DFT results

Q: What does r2SCAN give for ordered Ge0.25Si0.75O2 in P3_221?
A: The density is 3.07 g/cm³, the energy above competing phases is 22 meV/atom and the cohesive energy is 6.08 eV/atom.

Q: What does r²SCAN+rVV10 give for the (010) surface of Zn5In4As4Te5 in Imm2?
A: The surface energy is 0.4 J/m2.

Task: estimate the r²SCAN+rVV10 result for In4S3Cl3 in P-31m.
Answer: shear modulus 12 GPa and Young's modulus 30 GPa

Task: estimate the r2SCAN result for Cd2B2O5 in P-1.
Answer: bulk modulus 110 GPa

Task: estimate the r2SCAN result for RbCu6O8 in Pmmm.
Answer: formation energy -0.8 eV/atom

Q: What does r²SCAN+rVV10 give for In5As3Te2 in P3m1?
A: The volume is 31 Å³/atom.

Q: What does r2SCAN give for the (100) surface of LiLa7Ta7IO32 in P1?
A: The surface energy is 0.8 J/m2.

Q: What does r2SCAN give for the (21-1) surface of Zr3WReOsSi3 in Pm?
A: The surface energy is 2.5 J/m2.

Q: What does r²SCAN+rVV10 give for TlGeAsO6 in P312?
A: The magnetic moment is 0.0 μB/atom.

Q: What does r²SCAN+rVV10 give for TeO2 in P2_12_12_1?
A: The hole self-trapping energy is 0.35 eV and the depth of the self-trapped hole's level is 1.04 eV.

Task: estimate the r2SCAN result for MgRhIr2O8 in Immm.
Answer: shear modulus 98 GPa and Young's modulus 256 GPa

Q: What does r²SCAN+rVV10 give for KNa7(C2O4)4 in P1?
A: The volume is 12 Å³/atom.

Q: What does r2SCAN give for Au2Hf3Zr4N6 in R-3m?
A: The density is 11.33 g/cm³, the energy above competing phases is 105 meV/atom, the cohesive energy is 6.76 eV/atom and the states at Fermi level is 0.38 per eV per atom.

Q: What does r²SCAN+rVV10 give for Cs3Pd4Sn2 in Fmmm (remark: the magnetic order is undecided)?
A: The magnetic moment is 0.1 μB/atom.

Q: What does r2SCAN give for Ba2ThTiO6 in R-3?
A: The formation energy is -3.5 eV/atom.

Q: What does r2SCAN give for Lu3ScAl8 in R3m?
A: The density is 5.79 g/cm³, the energy above competing phases is 1 meV/atom, the cohesive energy is 4.35 eV/atom and the states at Fermi level is 0.56 per eV per atom.

Q: What does r²SCAN+rVV10 give for the (010) surface of Cd2Sn2SbAs3 in C2?
A: The surface energy is 0.7 J/m2.

Q: What does HSE06+D3 give for Al2S3 in R3m?
A: The magnetic moment is 0.0 μB/atom.

Q: What does RPBE give for the (100) surface of BiSc4Te3 in I4/mmm?
A: The adsorption energy of N by RPBE is -0.13 eV.

Task: estimate the r²SCAN+rVV10 result for Ta4Nb3Te14 in Ama2.
Answer: volume 29 Å³/atom

Q: What does r²SCAN+rVV10 give for CsTlCuVTe4 in Cc?
A: The magnetic moment is 0.0 μB/atom.

Task: estimate the DD-RSH-CAM with spin-orbit coupling result for ScGeSe3 in P-31m.
Answer: calculated band gap 1.9 eV

Task: estimate the r2SCAN result for the (0001) surface of NiZr8As4Te8 in R-3m (slab: large).
Answer: adsorption energy of F by r2SCAN 0.20 eV

Q: What does PBEsol give for Ta2AlB6 in P6/mmm?
A: The density is 9.42 g/cm³, the energy above competing phases is 57 meV/atom and the states at Fermi level is 0.26 per eV per atom.

Q: What does r2SCAN give for CuVS3 in Pnma?
A: The density is 3.88 g/cm³, the energy above competing phases is 81 meV/atom and the cohesive energy is 4.21 eV/atom.

Q: What does r2SCAN give for the (211) surface of GaAl3Sb4 in I-42m?
A: The surface energy is 0.7 J/m2.

Task: estimate the r²SCAN+rVV10 result for CsRh48Te8 in P2/m.
Answer: mean surface energy of the equilibrium shape 0.43 J/m², share of the equilibrium shape on its main form of face 85 %, flatness of the equilibrium shape 9.8, elongation of the equilibrium shape 1.01 and sphericity of the equilibrium shape 0.44

Q: What does r2SCAN give for BaHfTe3 in Pnma?
A: The density is 6.81 g/cm³, the energy above competing phases is 13 meV/atom and the cohesive energy is 4.48 eV/atom.

Task: estimate the r2SCAN result for the (101) surface of Ba2HfSnO6 in P4/mmm.
Answer: surface energy 1.3 J/m2

Q: What does r2SCAN give for Hf2BN in R-3m?
A: The shear modulus is 169 GPa and the Young's modulus is 409 GPa.

Q: What does PET-MAD give for the (110) surface of Mg3V2O8 in Cmce?
A: The adsorption energy of whole H2O by a learned potential, which relaxed the structures is -1.34 eV.

Task: estimate the r2SCAN result for SrCa4O4(O2) in I4/mmm.
Answer: density 3.71 g/cm³, energy above competing phases 43 meV/atom and cohesive energy 5.33 eV/atom